## Ru7SSi8 (space group P1), dopants on mutually distant sites
r²SCAN results
shortest distance between the two S atoms: 3.399 Å